Within r²SCAN with HSE06 band edges, AgZn on β-Ga2O3(001) (remark: this method failed its lab check) is found to have a Schottky barrier height for electrons of 0.82 eV and a Schottky barrier height for holes of 3.37 eV. Imm2 Cu2GeTe3(101) on Pmn21 Cu2CdSiSe4(110) was studied in r²SCAN+rVV10 with HSE06 band edges (remark: this method failed a lab check: a barrier's change between two metals on one substrate), where its Schottky barrier height for electrons equals 0.75 eV and its Schottky barrier height for holes equals 0.82 eV. a tetragonal MoO2(100)/cubic K2Se(111) Schottky contact was studied in r²SCAN+rVV10 with HSE06 band edges (remark: this method failed a lab check: a barrier's change between two metals on one substrate), where its Schottky barrier height for electrons equals 2.54 eV and its Schottky barrier height for holes equals 0.42 eV. Within r²SCAN with HSE06 band edges, TiCr2 on diamond(001) (remark: this method failed its lab check) is found to have a Schottky barrier height for electrons of 3.52 eV and a Schottky barrier height for holes of 1.78 eV. chlorine in an interstitial site at the Si(111)/C49-TiSi2(131) interface (1.3 × 10¹⁴ atoms per square centimeter) was studied in r²SCAN (remark: another sort of site lies lower; a lone dopant may differ; an idealized interface; this method failed its lab check), where its n-type Schottky barrier height equals 0.31 eV and its valence-band Schottky barrier equals 0.47 eV. Ga substituting for Si at the type-B NiSi2(111)/Si(111) interface (1.95 × 10¹⁴ atoms per square centimeter) was studied in HSE (remark: an idealized interface; the same calculation in r2SCAN failed its lab check), where its n-type Schottky barrier height equals 0.99 eV and its valence-band Schottky barrier equals 0.16 eV. P63/mmc C(0001) on Pmc21 ScAlN2(010) [wurtzite (10-10)] was studied in r²SCAN+rVV10 with HSE06 band edges (remark: this method failed a lab check: a barrier's change between two metals on one substrate), where its Schottky barrier height for electrons equals 3.39 eV and its Schottky barrier height for holes equals 0.82 eV. a-Ti0.6La0.4O1.8 on a 4H-SiC substrate was studied in r²SCAN with hybrid band edges (remark: a learned potential made the glass; this method failed a lab check: barrier for electrons), where its band offset CBM(insulator) − CBM(semiconductor) equals -0.216 eV. I4/mcm Nb5Ge3(211) on R-3m MgAl2Se4(0001) was studied in r²SCAN+rVV10 with HSE06 band edges (remark: this method failed a lab check: a barrier's change between two metals on one substrate), where its Schottky barrier height for electrons equals 0.23 eV and its Schottky barrier height for holes equals 1.73 eV. a-Al0.8Y0.2O1.29N0.14 on an AlGaAs2 substrate was studied in r²SCAN with hybrid band edges (remark: a learned potential made the glass; this method failed its lab check), where its band offset CBM(insulator) − CBM(semiconductor) equals 1.292 eV and its band offset VBM(semiconductor) − VBM(insulator) equals 3.066 eV. a film of BaSi6 on Si(001), with Sn segregated at the interface was studied in r²SCAN with HSE06 band edges (remark: this method failed its lab check), where its Schottky barrier height for electrons equals 0.56 eV and its Schottky barrier height for holes equals 0.56 eV. a film of Pt on ZnTe(110) was studied in r²SCAN with HSE06 band edges (remark: this method failed a lab check: a barrier's change between two contacts on one III–V crystal; this method failed a lab check: a barrier's change between two nitrides or other such compounds on Si or Ge), where its Schottky barrier height for electrons equals 1.33 eV and its Schottky barrier height for holes equals 0.63 eV. Within r²SCAN+rVV10 with HSE06 band edges, the Cr(110)–α-cristobalite-type SiO2(001) interface is found to have a Schottky barrier height for electrons of 3.08 eV. Measurements on Cr on SiO2 (amorphous) find a Schottky barrier for electrons of 3.6 eV (film, 300 K, photoelectric threshold, metal into oxide, internal photoemission). Within r²SCAN with HSE06 band edges, LaZn on AlN(10-10) (remark: this method failed its lab check) is found to have a Schottky barrier height for electrons of 2.71 eV and a Schottky barrier height for holes of 2.90 eV. Within r²SCAN with hybrid band edges, a-Hf0.8Mg0.2O1.8 on a 4H-SiC substrate (remark: a learned potential made the glass; this method failed a lab check: barrier for electrons) is found to have a band offset CBM(insulator) − CBM(semiconductor) of 0.843 eV. a tetragonal TiAl(101)/tetragonal SnO2(101) Schottky contact was studied in r²SCAN+rVV10 with HSE06 band edges (remark: this method failed a lab check: a barrier's change between two metals on one substrate), where its Schottky barrier height for electrons equals -0.38 eV and its Schottky barrier height for holes equals 3.23 eV.